## dissociation of adsorbed Rh(CO) into Rh* and CO* on Rh(100)
RPBE//rev-vdW-DF2 results
activation barrier from the adsorbed reactant: 0.12 eV

## reaction Ru(cod)(CO)3* → Ru(cyclo[CCH2CH2CHCHCH2CH2CH])(CO)3* + H* on Ru(0001) precovered with 7.5 O per nm², 1.59 nm² cell, cod: 1,5-cyclooctadiene
r2SCAN+rVV10//rev-vdW-DF2 results
remark: the same calculation in rev-vdW-DF2 missed its lab check on clean surfaces' barriers; a ligand is bound by another atom than usual
activation barrier from the adsorbed reactant: 0.66 eV

## *SiF$_3$N(CH$_3$)$_2$ → *SiF$_2$N(CH$_3$)$_2$ + *F on Mo$_5$Si$_3$(110) (Si-terminated)
rev-vdW-DF2 results
remark: this method missed its lab check
activation barrier from the adsorbed reactant: 0.71 eV
energy of the transition state relative to the gas-phase reactant: 0.25 eV

## decomposition of chemisorbed or physisorbed CHCCHCHCHC to surface-bound CCHCHCHCC and H on Al/Ru-terminated RuAl(110)
RPBE//rev-vdW-DF2 results
activation barrier from the adsorbed reactant: 0.76 eV

## the reaction cyclo[CCH2CH2CHCHCH2CH2CH]* → cyclo[CCCH2CH2CHCHCH2CH2]* + H* on Ir(100)
RPBE//rev-vdW-DF2 results
activation barrier from the adsorbed reactant: 0.16 eV

## RhCl(CO)$_2$* → Rh(CO)$_2$* + Cl* step on RhSi(011) with Si termination, MnP prototype, axes b < a < c, and 20.2 Rh per nm² preadsorbed, 1.58 nm² cell
RPBE//rev-vdW-DF2 results
remark: the surface itself rearranges; an adsorbed state may be short-lived; it may split as it lands
activation barrier from the adsorbed reactant: 0.21 eV

## elementary step CH$_2$CHCH* → CHCHCH* + H* on δ-phase Ni$_2$Si(100) in the b < a < c axis setting (Ni termination) with Si pre-adsorbed at 15.3 per nm², 1.05 nm² cell
r2SCAN+rVV10//rev-vdW-DF2 results
remark: the same calculation in rev-vdW-DF2 missed its lab check on clean surfaces' barriers; the surface itself rearranges
activation barrier from the adsorbed reactant: 1.73 eV

## reaction SiH2I2* → SiH2I* + I* on Si-terminated PtSi(011) (axes b < a < c) precovered with 6.3 I per nm², 1.58 nm² cell
RPBE//rev-vdW-DF2 results
remark: the surface itself rearranges; the barrier may be too high, as the path starts above the reactants' lowest state; the layer rearranges into a higher form than its reference, and a lower one may exist; the reactant is unbound in this method, so this means little
activation barrier from the adsorbed reactant: 2.76 eV

## SiBr$_2$N(CH$_3$)$_2$* dissociation into SiBrN(CH$_3$)$_2$* and Br* on the Si-terminated C49-TiSi$_2$(021) surface (a < c < b)
RPBE//rev-vdW-DF2 results
activation barrier from the adsorbed reactant: 0.13 eV

## Ni(CO)$_3$(ads) → Ni(CO)$_2$(ads) + CO(ads) on NiAl(100) with Al termination
rev-vdW-DF2 results
remark: this method missed its lab check
activation barrier from the adsorbed reactant: 0.01 eV

## breakup of surface-bound Mo(C$_6$H$_6$)$_2$ into adsorbed Mo(C$_6$H$_6$) and C$_6$H$_6$ fragments on the (110) face of molybdenum already carrying 9.1 NH per square nanometer, 1.75 nm² cell
RPBE//rev-vdW-DF2 results
remark: the layer rearranges into a higher form than its reference, and a lower one may exist; the layer has a lower arrangement that the search missed; the barrier may be too high, as the path starts above the reactants' lowest state; the saddle has no imaginary mode on a rigid slab; DFT didn't follow the whole path; the reactant is unbound in this method, so this means little
activation barrier from the adsorbed reactant: 1.31 eV

## fragmentation SiClN(CH$_3$)$_2$(a) → N(CH$_3$)$_2$(a) + SiCl(a) on (210)-oriented HfSi with silicon termination (axis convention b < c < a)
rev-vdW-DF2 results
remark: this method missed its lab check
activation barrier from the adsorbed reactant: 0.87 eV